DFT (r2SCAN) gives an O atom (neighbours In at 2.05 Å (which has 3 O), In at 2.05 Å (5 O), In at 2.14 Å (5 O); 2.2 Å from the defect) at an O vacancy (charge +1; the missing O was bonded to 3 In and 1 Zn; nearest metals In at 1.6 Å, In at 2.0 Å, In at 2.8 Å, Zn at 2.8 Å and Zn at 3.3 Å) in low-density a-InGaZnO$_4$ model with ρ = 5.24 g·cm⁻³ (remark: not checked against measurements; a learned potential made the glass; this form is never the stable one in HSE06) an A$_{iso}$(¹⁷O) of -29.0 MHz, a ¹⁷O HFC tensor principal value of least magnitude of -17.3 MHz, a ¹⁷O HFC tensor principal value of intermediate magnitude of -17.4 MHz and a largest-magnitude principal value of the ¹⁷O hyperfine tensor of -52.2 MHz.